Formula	Symmetry	Functional	Remark	Formation energy referenced to the Immm phases of AuAg2 and CuAg2 [meV per atom]
CuAuAg4	No. 12	HISS	doubtful: the cell and its end members may not have kept one structure	6.777